Computed values

Sn_Cu^{×} (next to 8 Pd and 4 Sn) in monoclinic Sn2Cu3Pd4 [#12] (pure-element reservoirs, 36-atom supercell) was studied in DFT-HSE06 (remark: doubtful: it includes the strain energy of another functional's geometry), where its formation energy equals 0.7 eV.
Mn substituting for Cd (next to 1 Se and 3 Te) in Cd2Hg2SeTe3 [Pm] (1 in 8) was studied in DFT-r2SCAN, where its substitutional energy equals -0.1 eV.
Within PBEsol+SOC, tetragonal CoFe7 [#123] is found to have a net magnetization of 2.2 μ_B/atom.
Within DFT-r2SCAN, a neutral Ag-on-Ti antisite (next to 8 Al, 2 Ni and 2 Ti) in Ti4NiAgAl6 [Imm2] (24-atom cell, from the pure elements) is found to have a formation energy of 1.9 eV.
Within N12-SX, the (010) monoclinic Zn3CdS3Se surface [#8] (slab thickness = 5.9 Å) is found to have a theoretical band gap of 3.5 eV.
Within DFT-PBEsol, the (010) monoclinic Zn3HgCdTe5 surface [#8] (slab thickness = 6.6 Å) is found to have a specific surface energy of 0.3 J m⁻².
the (010) monoclinic KHO surface [#14] (slab thickness = 3.9 Å) was studied in DFT-HSE06, where its specific surface energy equals 0.2 J m⁻².
Within r²SCAN+D3(BJ)-ATM, Zr2TiGa2 [P4/mbm] is found to have a ΔH_f of -0.6 eV/atom.